Calculated properties

formula  method  remark  result
P63/mmc WSe2(0001) on R3m KNO3(11-20)  r2SCAN+rVV10  -  work of separation per unit area 0.23 J/m^2; shortest interfacial contact distance 3.21 Å; interfacial dipole 0.08 eV
cubic YZn(100)/TiSi2(010) [Cmcm] interface  r2SCAN+rVV10  -  work of separation per unit area 3.95 J/m^2; shortest interfacial contact distance 2.94 Å; contact potential difference Φ(YZn) − Φ(TiSi2) -2.12 eV
P-3m1 TiS2(0001) on Ia-3 Lu2O3(110)  r2SCAN+rVV10 with HSE06 band edges  -  valence band offset of TiS2 with respect to Lu2O3 0.71 eV; conduction band offset of TiS2 with respect to Lu2O3 -4.39 eV
GaAsP (P content 50%)/In0.0625Al0.9375As0.3125P0.6875, coherently strained to (001)-oriented GaP  HSE06+SOC  -  conduction band offset of In0.0625Al0.9375As0.3125P0.6875 with respect to GaAs0.5P0.5 -0.552 eV; valence band offset of GaAs0.5P0.5 with respect to In0.0625Al0.9375As0.3125P0.6875 0.638 eV; theoretical energy gap of GaAs0.5P0.5 1.816 eV; theoretical energy gap of In0.0625Al0.9375As0.3125P0.6875 1.902 eV
ML arsenene/ZrSiS  r2SCAN+rVV10  -  rigid work of separation 0.262 J/m^2; equilibrium interlayer distance d_eq 3.337 Å; work function Φ of the contact 4.815 eV; change in vacuum level upon adsorption of the 2D material 0.026 eV
crystalline IrNb/a-HfSiO4 stack, interfacial oxygen 4.5 nm⁻²  r2SCAN with HSE06 band edges  a learned potential made the glass; doubtful  p-type Schottky barrier 3.994 eV
TiOs–4H-SiC(0001) interface  r2SCAN  -  energy per unit interface area 2.36 J/m^2
interface between Ag(001) and GeO2(110) (rutile type)  r2SCAN+rVV10  this method failed a lab check: a work of adhesion's change between two substrates  interface separation energy 1.16 J/m^2; effective work of adhesion min(W_sep, 2γ_metal) 1.16 J/m^2; wetting angle 96 °